Computed values

When a Cl atom (bonded to Si of the surface) of reacted MoCl5 (split into Cl4Mo (on Ni and Si) and Cl (on Si)) on bare NiSi (010) substrate (Pnma axes, b < a, c) (adsorption density 0.89 nm⁻²) is calculated with RPBE ΔSCF on r2SCAN+rVV10 geometries (remark: its lab check passed, but had no case like this; the thin slab distorts; the surface is metastable, as it has a lower form; other products may be lower), the core-level Cl 2p3/2 binding energy (from the Fermi level, calibrated to one measured line) is 198.46 eV.
When H2O adsorbed on a full inhibitor layer of (dimethylamino)trimethylsilane (bound by SiMe3(NMe2) + H* → SiC3H9* + C2H7N; 2.8 per nm²) on a-SiO₂ with a surface OH coverage of 4.1 per nm² (1.45 nm² periodic slab model) is calculated with optB88-vdW//r2SCAN+rVV10 (remark: r2SCAN+rVV10 missed its lab check on layers' densities and losses; one patch of a glass that a learned potential made; the slab has a lower form), the molecular adsorption energy (negative if bound) is -0.57 eV.